Calculated properties

Q: What does r2SCAN give for the (11-20) surface of Tl6Si2O7 (space group P-3)?
A: The surface energy σ is 0.21 J m⁻².

Task: estimate the r²SCAN+rVV10 result for a rhombohedral ZnGaAsS(01-18) slab (space group No. 160).
Answer: surface energy σ 0.75 J m⁻²

Q: What does r2SCAN give for monoclinic La3Pd7Ge4 (space group No. 12)?
A: The density ρ is 8.97 g cm⁻³, the E_hull (compound itself excluded from the hull) is 34 meV/atom, the E_coh is 4.85 eV per atom and the N(EF) is 0.48 per eV per atom.

Q: What does r2SCAN give for monoclinic LaNb7O12 (space group No. 14)?
A: The magnetic moment is 0.00 μ_B/atom.